Computed values

single gas-phase pair of neutral F and Ne atoms, most stable electronic state found by scalar-relativistic r2SCAN => highest occupied one-electron energy level at an internuclear separation of 2.2 Å -10.62 eV, highest occupied one-electron energy level at an internuclear separation of 2.4 Å -10.70 eV